Compound, Symmetry, System, Functional, Result
double perovskite InSr2SbO6, -, -, r²SCAN, "rms displacement at 298 K (Sr, a) 0.082 Å; rms displacement at 298 K (Sr, b) 0.086 Å; rms displacement at 298 K (Sr, c) 0.082 Å; rms displacement at 298 K (In, a) 0.059 Å; rms displacement at 298 K (In, b) 0.059 Å; rms displacement at 298 K (In, c) 0.060 Å"
zinc oxide (ZnO), R3m, n-type conduction, r2SCAN + spin-orbit coupling, Seebeck coefficient at 300 K (doping 1e+18 per cm³) -284 μV/K; Seebeck coefficient at 300 K (doping 1e+19 per cm³) -115 μV/K; Seebeck coefficient at 300 K (doping 1e+20 per cm³) -32 μV/K
NaTl-type InNa, -, valence-band holes, HSE06 + spin-orbit coupling, Seebeck coefficient at 600 K (doping 1e+18 per cm³) -26 μV/K; Seebeck coefficient at 600 K (doping 1e+19 per cm³) -26 μV/K; Seebeck coefficient at 600 K (doping 1e+20 per cm³) -24 μV/K; Seebeck coefficient at 600 K (doping 1e+21 per cm³) 9 μV/K
SnV2WO8, Cmmm, -, r2SCAN+U, net moment 0.00 μB per atom